TiSi3O8 (R-3m) (R-3m order with 38% unlike pairs) was studied in SevenNet-0+D3(BJ) (machine-learned potential), where its configurational energy relative to the ordered R3m structure containing 50% unlike pairs equals 3.601 meV atom⁻¹.